Simulation summary

formula & symmetry & system & theory & remark & result \\
\hline
TiMoN2 & P-3m1 & on the lattice of ZrMoN2 & PBE+SOC & doubtful & N(E) within ~0.2 eV of E$_{F}$ 0.345 states/eV per atom \\
Hf1 Mo1 S4 & Pm & +1% isotropic strain within the (001) plane & PBE+D3(BJ) & - & N(E) within ~0.2 eV of E$_{F}$ 0.560 states/eV per atom; strain energy 2.381 meV atom⁻¹; mean biaxial stress (tension positive) 2.135 GPa \\
GeSi3 & Pmn21 & +1.5% biaxial strain in the (001) plane & DFT (LDA) & - & cell volume per atom 21 Å^3/atom \\
Ag3NbS4 & P-43m & - & DFT-PBE & - & calculated minimum direct energy gap 1.995 eV \\
Mo1 O6 W1 & P4/mmm & - & DFT (LDA) & - & cell volume per atom 13 Å^3/atom \\
N3 Nb2 Ta1 & C2/m & - & DFT-PBEsol & - & E$_{form}$ -1.2 eV/atom \\
Al1 In1 O3 & R32 & - & DFT-PBEsol & doubtful & harmonic average of the effective mass of holes over crystal directions 1.797 m₀ \\
Al3 As1 P1 Sb1 & P3m1 & - & DFT-PBEsol & - & calculated minimum direct energy gap 0.630 eV \\